compound & space group & case & theory & remark & lowest stable charge state [e] \\
\hline
B-Ta2O5 & No. 15 & substitutional Si impurity at the O site (Si_O), 4e Wyckoff site, 2 Ta neighbours, mean distance 1.91 Å & HSE06 hybrid DFT & a charge may not be stable; a further charge may be stable & -2 \\
wurtzite CdS & No. 186 & substitutional W impurity at the Cd site (W_Cd) & r²SCAN+rVV10 with HSE06 band edges & a further charge may be stable & 0.00 \\
YAG (Y3Al5O12) & Ia-3d & Ta on Al's site, on the 16a site with 6 O neighbours at a mean 1.92 Å & HSE06 hybrid DFT & a charge may not be stable; the carriers may be the host's own & -2 \\
diamond cubic Si & - & interstitial Ti atom (Ti_i) & r²SCAN with HSE06 band edges & a lower state may be missing & 0.00 \\
beta-Si3N4 & - & substitutional Li impurity at the Si site (Li_Si) & r²SCAN with HSE06 band edges & - & -3 \\
monoclinic HfO2 & No. 14 & interstitial Ti atom (Ti_i) & HSE06 hybrid DFT & a lower state may be missing; a charge may not be stable; this method missed its lab check & -2 \\
zirconium oxide ZrO2 & No. 29 & substitutional Hf impurity at the Zr site (Hf_Zr) & DD-RSH-CAM & - & 0.00 \\
diamond-cubic Ge & No. 227 & K on a lattice site (K_Ge) & r²SCAN with HSE06 band edges & a further charge may be stable; a charge may not be stable; this method missed its lab check & -3 \\